First-principles data

A free-standing 2D crystal of Bi2SbAsSe3Te3 (-2% in-plane biaxial strain) was studied in DFT (PBEsol) (remark: doubtful), where its electron affinity χ equals 4.51 eV.
Within DFT (PBEsol), a free-standing 2D crystal of BiScSeTe2 is found to have an electron affinity χ of 4.73 eV.